Calculated properties

compound & system & functional & remark & quadrupole coupling C_Q of ¹¹⁵In [MHz] \\
\hline
low-density amorphous structure of InGaZnO$_4$ at 4.75 grams per cubic centimetre & In atom (bonded to 5 O and 1 H; to 6 O without the defect; 2.03 Å from the defect) at an O vacancy holding one H (charge +1; as H on metal; the missing O was bonded to 3 In; nearest metals In at 2.0 Å, In at 2.2 Å, In at 2.3 Å, Ga at 3.2 Å and Zn at 3.6 Å) & HSE06 on r2SCAN geometries & such values missed their lab check, which had only other elements; a learned potential made the glass & 219 \\